V-doped ZnO (P63mc, 1.39% of Zn sites substituted, 5.9×10²⁰ cm⁻³), periodic array of neutral dopants, at the undoped r2SCAN lattice, no spin-orbit coupling / r²SCAN (remark: not checked against measurements) / magnetic moment per dopant atom: 2.03 Bohr magnetons / magnetic moment of the vanadium atom: 1.83 Bohr magnetons / magnetization on the sites adjacent to V: 0.02 Bohr magnetons
ZnO (space group P63mc) doped with 2.6×10²¹ cm⁻³ Mn (6.25% of the Zn sublattice), periodic array of neutral dopants, at the undoped r2SCAN lattice, no spin-orbit coupling / r²SCAN (remark: not checked against measurements) / magnetic moment per dopant atom: 5 Bohr magnetons / magnetic moment of the manganese atom: 4.42 Bohr magnetons / magnetization on the sites adjacent to Mn: 0.21 Bohr magnetons
3C-SiC (F-43m) with V on 3.12% of the Si sites (1.5×10²¹ cm⁻³), periodic array of neutral dopants, at the undoped r2SCAN lattice, site symmetry -42m, no spin-orbit coupling / LAK on r²SCAN geometries (remark: not checked against measurements; another form is close in energy, and other methods may prefer it) / magnetic moment per dopant atom: 1 Bohr magnetons / magnetic moment of the vanadium atom: 0.99 Bohr magnetons / magnetization on the sites adjacent to V: -0.09 Bohr magnetons
3C-SiC (F-43m) with Tl on 3.12% of the Si sites (1.5×10²¹ cm⁻³), periodic array of neutral dopants, at the undoped r2SCAN lattice, no spin-orbit coupling / LAK on r²SCAN geometries (remark: not checked against measurements; its carriers are neither clearly free nor bound) / magnetic moment per dopant atom: 0.99 Bohr magnetons / magnetic moment of the thallium atom: 0.08 Bohr magnetons / magnetization on the sites adjacent to Tl: 0.29 Bohr magnetons
3C polytype of SiC (F-43m) with magnesium substituting for 3.12% of the silicon at a dopant density of 1.5×10²¹ cm⁻³, periodic array of neutral dopants, at the undoped r2SCAN lattice, no spin-orbit coupling / TASK on r²SCAN geometries (remark: not checked against measurements; its carriers are neither clearly free nor bound) / magnetic moment per dopant atom: 2 Bohr magnetons / magnetic moment of the magnesium atom: 0.05 Bohr magnetons / magnetization on the sites adjacent to Mg: 0.72 Bohr magnetons
AlSb (space group F-43m) doped with 5.4×10²⁰ cm⁻³ O occupying 3.12% of the Sb sublattice, periodic array of neutral dopants, at the undoped r2SCAN+rVV10 lattice, site symmetry 3m, no spin-orbit coupling / r²SCAN (remark: not checked against measurements) / magnetic moment per dopant atom: 0.99 Bohr magnetons / magnetic moment of the oxygen atom: 0.04 Bohr magnetons / magnetization on the sites adjacent to O: 0.16 Bohr magnetons
Cd-doped Si (Fd-3m, 3.9×10²⁰ cm⁻³, 0.781 at.% substitutional Cd), periodic array of neutral dopants, at the undoped r2SCAN lattice, no spin-orbit coupling / r²SCAN (remark: not checked against measurements; its carriers are neither clearly free nor bound) / magnetic moment per dopant atom: 1.66 Bohr magnetons / magnetic moment of the cadmium atom: 0.14 Bohr magnetons / magnetization on the sites adjacent to Cd: 0.29 Bohr magnetons
rutile GeO2:Mo (P42/mnm) with Mo_Ge on 4.17% of Ge sites, 1.5×10²¹ cm⁻³, periodic array of neutral dopants, at the undoped r2SCAN lattice, no spin-orbit coupling / TASK on r²SCAN geometries (remark: not checked against measurements) / magnetic moment per dopant atom: 2 Bohr magnetons / magnetic moment of the molybdenum atom: 1.78 Bohr magnetons / magnetization on the sites adjacent to Mo: -0.07 Bohr magnetons